First-principles data

[HSE06 on r2SCAN geometries] amorphous In-Zn-O with In:Zn = 5:1, O atom (bonded to 3 In; 2.33 Å from the defect) at an O vacancy with one H 2.8 Å away (charge -1; as H on metal; the missing O was bonded to 3 In; the metals nearest to the vacant site are In at 1.5 Å, In at 1.9 Å, In at 2.3 Å, In at 2.8 Å and In at 3.4 Å) (remark: such values missed their lab check; a learned potential made the glass; metals trap two of the electrons, and in HSE06 such forms are almost never as stable as charge +1): C_Q (e²qQ/h) of ¹⁷O = 5.66 MHz
[HSE06 (partly with r2SCAN force constants) + T-matrix and Boltzmann transport] 4H-silicon carbide, Ga substituting for C, polytype 4H, hexagonal C lattice position, uncharged, 1 unpaired e⁻, defects at 1E20/cm³ (remark: the same calculation in r2SCAN missed its lab check; leaves out scattering by the defect's spin or reorientation; rough, as its electronic state depends on the k-points): phonon thermal conductivity normal to the c-axis at 300 K = 119 W/m-K, κ_ph(300 K) along c = 122 W/m-K
[HISS + transition-state theory with r2SCAN prefactors] amorphous InGaZnO4 with an O vacancy (remark: a learned potential made the glass; not checked against measurements): inter-sample standard deviation of the diffusivity activation energy, charge state +2, between 100 and 400 °C = 0.23 eV
[HSE06-D3(BJ)//r2SCAN+rVV10] (101) surface of α-cristobalite SiO2 with a single-silanol density of 4.9 nm⁻², etch step (*O)3Si(CH3) + Cl(g) → (*O)3Si(CH2•) + HCl(g) (Cl• taking H), in-plane cell area of 1.63 nm² (remark: this method missed its lab check on barriers; semilocal DFT tends to lower or remove radicals' barriers; without the halogen atom's spin-orbit coupling): relative TS energy (separated reactants = 0) = -0.23 eV
[BEEF-vdW on rev-vdW-DF2 geometries] unmodified copper (100), ordered monolayer of the phosphonic acid C6H2F5O3P (R-PO(OH)2 → RPO3H* + ½ H2, R = pentafluorophenyl), areal density 3.94 nm⁻², 2-molecule supercell (remark: not checked against measurements): ΔE_rxn per molecule (vs uncoated surface + gas, negative if favourable) = -1.63 eV, work function Φ of the uncoated substrate = 4.77 eV
[r2SCAN] palladium silicide (space group P-62m, no. 189), Zr substituting for Pd, energetically preferred site among the inequivalent ones (remark: not checked against measurements; the whole cell distorts, so it may depend on the cell's size): dissolution energy of Zr with elemental bulk Zr and Pd as reference states = -0.31 eV
[HSE06 on r2SCAN geometries] amorphous In-Ga-O with In:Ga = 1:2, Ga atom (bonded to 5 O; to 4 O without the defect; 2.35 Å from the defect) at interstitial H (charge -1; as a hydroxyl; nearest metals Ga at 2.4 Å, Ga at 2.6 Å, In at 2.7 Å, Ga at 2.9 Å and In at 2.9 Å) (remark: such values missed their lab check; a learned potential made the glass; metals trap two of the electrons, and in HSE06 such forms are almost never as stable as charge +1; includes a lasting rearrangement of the glass): NQCC C_Q for Ga-71 = 19.4 MHz
[PBEsol] strontium-doped Zn0.67Mg0.33O, rocksalt phase, doping level 4.17% of cation sites, fully relaxed, single Zn30Mg16Sr2O48 SQS (remark: the same calculation in r2SCAN+rVV10 missed its lab check): ΔE relative to wurtzite = 83.4 meV per formula unit
[HISS] Si dangling bond backed by three C near the nitrided SiO2/4H-SiC interface on the polar faces, 0.7 Å into the 4H-SiC from interface 1, the Si face, (0001), of 4H-SiC against nitrided SiO2, total charge 0, reaction: Si-H + NH3 → Si-NH2 + H2 (remark: one path at one site in one model; an end point may not be fully relaxed; not checked against measurements): TS energy vs. isolated neutral passivated site + NH3(g) = 1.75 eV, final-state energy relative to the isolated neutral passivated site and gas-phase NH3 = 1.42 eV
[r2SCAN] amorphous Ga-Zn-O with Ga:Zn = 1:5, O atom (bonded to 4 Zn; 3.72 Å from the defect) at an O vacancy (charge +2; the missing O was bonded to 1 Ga and 3 Zn; nearest metals Zn at 2.2 Å, Zn at 2.4 Å, Zn at 2.8 Å, Ga at 2.9 Å and Ga at 3.1 Å) (remark: such values missed their lab check; a learned potential made the glass; includes a lasting rearrangement of the glass): C_Q (e²qQ/h) of ¹⁷O = 1.38 MHz, η_Q = 0.66
[DD-r2SCAN] wurtzite ZnO (space group P63mc), Re on Zn's site, net spin 2 μB at charge +3 and 3 μB at charge +2 (remark: such values missed their lab check): E_rel (q = +3, from the q = +2 geometry) = 1.43 eV, Huang–Rhys factor in charge state +3, starting from the geometry of charge state +2 = 51, accepting-mode phonon energy ħΩ for charge state +3, along the +3/+2 configuration coordinate = 26 meV, accepting-mode phonon energy ħΩ for charge state +2, along the +3/+2 configuration coordinate = 27 meV, emission FWHM at 0 K for hole capture in charge state +2 = 0.48 eV
[r2SCAN+rVV10] bare InAs(110), etch step CF3I(g) → CF3 (on 1 In) + I (on 1 As) (CF3I breaking its C-I bond), 1.57 nm² cell (remark: not checked against measurements): E_a from the adsorbed state = 0.94 eV, transition-state energy vs. reactants at infinite separation = 0.32 eV, energy barrier for the back reaction = 0.97 eV
[r2SCAN] vanadium nitride (space group P-6m2, no. 187), Pd substituting for vanadium, chemical potentials bounded by the elemental phases or spontaneous vacancy formation, competing compounds not considered (remark: not checked against measurements): heat of solution of bulk palladium at the V-rich limit = 5.67 eV, heat of solution of bulk palladium at the N-rich limit = 2.96 eV
[r2SCAN on r2SCAN+rVV10 geometries] hydroxylated anatase TiO2(001), with 4.7 terminal OH per nm², surface Ti atom (bonded to 5 O, and to O of the adsorbate; 1.5 Å below the adsorbate-free surface's top heavy atom) beside the adsorbed product of the step O-Ti(OEt)3* + H2O → O-Ti(OH)(OEt)2* + EtOH (earlier: Ti(OEt)4 monomer binds at O-H and loses OEt as EtOH), coverage 0.78 per nm² (remark: the real surface's full reconstruction is left out; the product may have lower forms): ground-state Bader charge of Ti = 2.33 e, final-state Bader charge of Ti, including the core-hole charge = 2.11 e
[LAK ΔSCF on r2SCAN geometries] non-crystalline In–Ga–Zn oxide with [In]:[Ga]:[Zn] = 1:2:1, Zn atom (neighbours O at 1.94, 2.00 and 2.13 Å; H at 1.54 Å; nearest metal Zn at 2.83 Å; 1.54 Å from the defect) at an O vacancy with one H 3.9 Å away (charge -1; as H on metal; the missing O was bonded to 2 Ga and 1 Zn; the metals nearest to the vacant site are Ga at 1.3 Å, Ga at 2.1 Å, In at 2.1 Å, Ga at 3.3 Å and Ga at 3.4 Å) (remark: not checked against measurements; a learned potential made the glass; metals trap two of the electrons, and in HSE06 such forms are almost never as stable as charge +1; without the cell's charged background, about 0.2 eV higher per unit of positive charge): Zn 2p core-level shift (CLS) from the mean Zn binding energy in the pristine film = 0.24 eV
[r2SCAN] H at an interstitial site in amorphous Sn-Zn oxide (Sn:Zn = 2:1 at. ratio), H attached to both Sn (1.73 Å) and Zn (1.73 Å), 2.19 Å from the closest O, charge state q = -1 (remark: a learned potential made the glass; this method's wavenumbers just missed their lab check): highest harmonic vibrational frequency of H = 1971 cm^-1, q_Bader(H) = -0.38 e
[r2SCAN on HSE06 geometries] monoclinic hafnia, C-Si pair (C_O–Si_Hf), charge -1, spin 1/2, on the O site with 4 Hf at a mean 2.20 Å, about C1 symmetry, nucleus: Hf with 6 O at 2.05 to 2.30 Å and 1 C at 2.51 Å, 2.51 Å from the atom with the most spin (remark: this charge is never the stable one): net spin within the atom's Voronoi cell = 0.017 electrons
[rev-vdW-DF2] bare AlN(10-10), ordered monolayer of the amine C18H39N (R-NH2 → RNH2*, R = octadecyl), 4.32 molecules per nm², 2 per cell (remark: protons moved, so the layer isn't quite the equation's product): number of gauche defects in the chains = 0 per cell, mean molecule–substrate bond count = 1 per molecule, bond length ⟨r(N_mol–Al_surf)⟩ = 1.84 Å
[RPBE on rescaled rev-vdW-DF2 geometries] outward diffusion of S at the Si-terminated ZrSi2(021) surface, axes c < a < b, 1.6 S atoms/nm², from its most stable site up to 2.58 Å deep to that on the surface (remark: not checked against measurements; metastable, as a structure with a displaced host atom lies over 1 eV lower): energy barrier for the entire pathway, neglecting zero-point vibrational energy = 0.27 eV
[r2SCAN] Ag diffusion along the coincidence interface of Rh(111) with Al-terminated α-Al2O3(0001), matched at 3:1 surface cells, rotated by 30°, Al2O3 strained by -2.2% and -2.2% (remark: this method missed its lab check; an idealized interface; the cell's two interfaces act on each other across the thin layer): segregation energy from the Rh lattice interior, most stable bulk site as reference (negative = stable segregation) = -0.35 eV
[PBEsol] cobalt (space group Fm-3m, no. 225), freestanding 3 nm thick membrane with (111) surface orientation, made, 15 atomic layers thick, [10-1] transport at 300 K, states projected onto atom-centered spheres: fraction of the ballistic conductance carried by layer 1 from the top = 6.5 %, fraction of the ballistic conductance carried by layer 2 from the top = 5.5 %, fraction of the ballistic conductance carried by layer 3 from the top = 7.2 %, fraction of the ballistic conductance carried by layer 4 from the top = 6.5 %, fraction of the ballistic conductance carried by layer 5 from the top = 7.2 %, fraction of the ballistic conductance carried by layer 6 from the top = 6.7 %
[rev-vdW-DF2] dissociation of adsorbed HCOOH into adsorbed CHOH and O on CO-precovered Rh(211) (9.4 CO per nm²), A = 1.07 nm² (remark: the barrier may be too high, as the path starts above the reactants' lowest state): O-C bond length in the transition state (breaking bond) = 2.09 Å, transition-state imaginary-mode wavenumber with immobile slab atoms, sign dropped = 138 cm^-1, total net Bader charge of the adsorbed species in the TS geometry = -0.41 e, zero-point energy correction to the forward activation energy = -0.07 eV
[optB88-vdW//rev-vdW-DF2] TaN(10-11) surface reaction HCHO* → CH2* + O* (ε phase, N-terminated slab) (remark: the same calculation in rev-vdW-DF2 missed its lab check): activation energy (E_a) relative to the adsorbed reactant state = 0.76 eV, transition-state level on the energy profile, with the gas-phase reactant as zero = -2.45 eV
[RPBE on r2SCAN+rVV10 geometries] short-circuited Ir(111)/Hf0.5Zr0.5O2(111)/Ir(111) capacitor with the film in the ferroelectric Pca2_1 phase, 6 cation planes thick, ordered alloy, fcc Ir strained to fit the film, abrupt single-domain model, polarization counted from cubic fluorite, with 1 O removed for each outermost cation at its top interface (remark: not checked against measurements; such voltages were far off in lab checks, mostly with the wrong sign): V_built-in (top-electrode minus bottom-electrode electron barrier, zero electric displacement) = -0.54 V